{"formula": "Cs4NpO5", "sg": "I4, No. 79", "xc": "r2SCAN+rVV10", "heat of formation [eV/atom]": -2.32}
{"formula": "Co4Ni5", "sg": "I4/m, No. 87", "xc": "r2SCAN meta-GGA", "heat of formation [eV/atom]": 0.06}
{"formula": "Ag3In", "sg": "Pmmn, No. 59", "xc": "r2SCAN meta-GGA", "heat of formation [eV/atom]": -0.06}
{"formula": "Zr5Rh", "sg": "C2/m", "xc": "r2SCAN meta-GGA", "heat of formation [eV/atom]": -0.26}
{"formula": "In7La3", "sg": "Cmmm, No. 65", "xc": "r2SCAN meta-GGA", "heat of formation [eV/atom]": -0.59}
{"formula": "C6H8CuN10O2", "sg": "P21/c, No. 14", "xc": "r2SCAN+rVV10", "heat of formation [eV/atom]": -0.12}
{"formula": "AsCsPo2", "sg": "R-3m, No. 166", "xc": "r2SCAN+rVV10", "heat of formation [eV/atom]": -0.34}
{"formula": "K3MnO4", "sg": "I-42m, No. 121", "xc": "r2SCAN+U", "heat of formation [eV/atom]": -1.75}
{"formula": "Fr2I6Pa", "sg": "Fm-3m, No. 225", "xc": "r2SCAN+rVV10", "heat of formation [eV/atom]": -1.50}
{"formula": "Ba2S4Te", "sg": "P21/m, No. 11", "xc": "r2SCAN+rVV10", "heat of formation [eV/atom]": -1.42}
{"formula": "Mn24Ni5", "sg": "C2, No. 5", "xc": "r2SCAN meta-GGA", "heat of formation [eV/atom]": 0.05}
{"formula": "Ba5CaMg4", "sg": "P4/mmm, No. 123", "xc": "r2SCAN meta-GGA", "heat of formation [eV/atom]": -0.04}
{"formula": "InMg3Zn2", "sg": "P4/mmm, No. 123", "xc": "r2SCAN meta-GGA", "heat of formation [eV/atom]": -0.08}
{"formula": "FeMn2S4", "sg": "Imma, No. 74", "xc": "r2SCAN meta-GGA", "heat of formation [eV/atom]": -0.81}
{"formula": "InMnNa2S4", "sg": "P2/m, No. 10", "xc": "r2SCAN meta-GGA", "heat of formation [eV/atom]": -1.09}
{"formula": "Rh2Sb2VY", "sg": "Pmn21, No. 31", "xc": "r2SCAN meta-GGA", "heat of formation [eV/atom]": -0.81}
{"formula": "Au2Ga2LaZn", "sg": "P-3m1, No. 164", "xc": "r2SCAN meta-GGA", "heat of formation [eV/atom]": -0.57}
{"formula": "C12H13IN2O4", "sg": "P21", "xc": "r2SCAN+rVV10", "heat of formation [eV/atom]": -0.32}
{"formula": "Ti4SnGeC2", "sg": "P-6m2", "xc": "r2SCAN meta-GGA", "heat of formation [eV/atom]": -0.84}
{"formula": "NiPdSn2Zr2", "sg": "Pm, No. 6", "xc": "r2SCAN meta-GGA", "heat of formation [eV/atom]": -0.80}
{"formula": "C2H6N8O4", "sg": "P-1, No. 2", "xc": "r2SCAN+rVV10", "heat of formation [eV/atom]": -0.07}
{"formula": "AgBr5Tc", "sg": "C2/c, No. 15", "xc": "r2SCAN+rVV10", "heat of formation [eV/atom]": -0.45}
{"formula": "Ca3Ni6Zn2", "sg": "Im-3m, No. 229", "xc": "r2SCAN meta-GGA", "heat of formation [eV/atom]": -0.17}
{"formula": "Cr2Na3Te6Zr", "sg": "C2/m, No. 12", "xc": "r2SCAN+rVV10", "heat of formation [eV/atom]": -0.85}